Computed values

- Fe2ScOsO8 [Cmmm]: r2SCAN+U mean Bader charge on iron atoms 1.96 e, mean Bader charge on scandium atoms 2.13 e, mean Bader charge on osmium atoms 2.76 e, mean Bader charge on oxygen atoms -1.10 e
- CaBi2O4 [Pnma]: r²SCAN mean Bader charge on calcium atoms 1.60 e, mean Bader charge on bismuth atoms 1.83 e, mean Bader charge on oxygen atoms -1.32 e
- WNi2Rh2 [C2/m]: r²SCAN mean Bader charge on tungsten atoms 0.98 e, mean Bader charge on nickel atoms -0.07 e, mean Bader charge on rhodium atoms -0.42 e
- Ba2Ag2Au3 [Cmcm]: r²SCAN mean Bader charge on barium atoms 1.34 e, mean Bader charge on silver atoms -0.16 e, mean Bader charge on gold atoms -0.78 e
- Sc2Se3 [Immm]: r²SCAN mean Bader charge on scandium atoms 1.81 e, mean Bader charge on selenium atoms -1.20 e
- Cs3Na3CdBr8 [R-3m]: r2SCAN+rVV10 mean Bader charge on cesium atoms 0.83 e, mean Bader charge on sodium atoms 0.88 e, mean Bader charge on cadmium atoms 1.10 e, mean Bader charge on bromine atoms -0.78 e
- Sr3Sn2 [P4_32_12]: r²SCAN mean Bader charge on strontium atoms 1.28 e, mean Bader charge on tin atoms -1.91 e
- K4AtBr3 [Cmmm]: r2SCAN+rVV10 mean Bader charge on potassium atoms 0.83 e, mean Bader charge on astatine atoms -0.78 e, mean Bader charge on bromine atoms -0.85 e